Simulation summary

Q: What does Boltzmann equation in PET-OMat, on a structure that the potential relaxed and DFT didn't give for Ba2VSbO6 in Fm-3m (temperature: 300, grain: 50)?
A: The mean lattice thermal conductivity in grains of 50 nm at 300 K by the Boltzmann equation in a learned potential is 3.57 W/(m K).

Task: estimate the Boltzmann equation in PET-MAD, on a structure that the potential relaxed and DFT didn't result for delafossite CuInO2 in R-3m (temperature: 300, grain: 50).
Answer: mean lattice thermal conductivity in grains of 50 nm at 300 K by the Boltzmann equation in a learned potential 8.29 W/(m K)

Task: estimate the Boltzmann equation in PET-MAD, on a structure that the potential relaxed and DFT didn't result for barium monotelluride (BaTe) in Fm3̄m (temperature: 300, grain: 50).
Answer: mean lattice thermal conductivity in grains of 50 nm at 300 K by the Boltzmann equation in a learned potential 4.46 W/(m K)

Task: estimate the Boltzmann equation in PET-OMat, on a structure that the potential relaxed and DFT didn't result for ThCu₆O₈ in Fm3̄m (temperature: 300, grain: 50).
Answer: mean lattice thermal conductivity in grains of 50 nm at 300 K by the Boltzmann equation in a learned potential 4.06 W/(m K)

Task: estimate the Boltzmann equation in PET-MAD, on a structure that the potential relaxed and DFT didn't result for Ir2Sb3As3 in R-3 (temperature: 300, grain: 50).
Answer: mean lattice thermal conductivity in grains of 50 nm at 300 K by the Boltzmann equation in a learned potential 3.86 W/(m K)

Task: estimate the Boltzmann equation in PET-MAD, on a structure that the potential relaxed and DFT didn't result for Cu₂ThP₂ in P3̄m1 (temperature: 300, grain: 50).
Answer: mean lattice thermal conductivity in grains of 50 nm at 300 K by the Boltzmann equation in a learned potential 3.77 W/(m K)

Task: estimate the Boltzmann equation in PET-MAD, on a structure that the potential relaxed and DFT didn't result for Sn₂In₁₁Mg₂Y₃N₁₈ in P3 (temperature: 300, grain: 50).
Answer: mean lattice thermal conductivity in grains of 50 nm at 300 K by the Boltzmann equation in a learned potential 5.24 W/(m K)

Task: estimate the Boltzmann equation in PET-OMat, on a structure that the potential relaxed and DFT didn't result for vanadium(III) borate (VBO₃) in R3̄c (temperature: 300, grain: 50).
Answer: mean lattice thermal conductivity in grains of 50 nm at 300 K by the Boltzmann equation in a learned potential 16.47 W/(m K)

Task: estimate the Boltzmann equation in PET-MAD, on a structure that the potential relaxed and DFT didn't result for W₂MgO₆ in P4₂/mnm (temperature: 300, grain: 50).
Answer: mean lattice thermal conductivity in grains of 50 nm at 300 K by the Boltzmann equation in a learned potential 5.40 W/(m K)

Q: What does Boltzmann equation in PET-OMAD, on a structure that the potential relaxed and DFT didn't give for WTe2 in P63/mmc (temperature: 300, grain: 50)?
A: The mean lattice thermal conductivity in grains of 50 nm at 300 K by the Boltzmann equation in a learned potential is 6.53 W/(m K).

Task: estimate the Boltzmann equation in PET-MAD, on a structure that the potential relaxed and DFT didn't result for Ca2BeSb2 in Ibam (temperature: 300, grain: 50).
Answer: mean lattice thermal conductivity in grains of 50 nm at 300 K by the Boltzmann equation in a learned potential 2.00 W/(m K)

Task: estimate the Boltzmann equation in PET-OMat, on a structure that the potential relaxed and DFT didn't result for MnAgO₂ in C2/m (temperature: 300, grain: 50).
Answer: mean lattice thermal conductivity in grains of 50 nm at 300 K by the Boltzmann equation in a learned potential 10.04 W/(m K)